DFT results

UIrGa5 [#123], gallium-site silicon (12-fold site), 1 in 20 by OFR2 (remark: doubtful: it includes the strain energy of another functional's geometry) => substitution energy 0.0 eV